Calculated properties

r2SCAN meta-GGA run on Mn2TiO6 in P1 finished: ρ = 4.63 g/cm3, E_hull (compound itself excluded from the hull) = 31 meV per atom, atomization energy per atom = 5.55 eV/atom
r2SCAN+U run on KDy2CuO4 in P63/mmc (remark: 4f levels left out) finished: calculated minimum vertical gap between the valence and conduction bands = 3.64 eV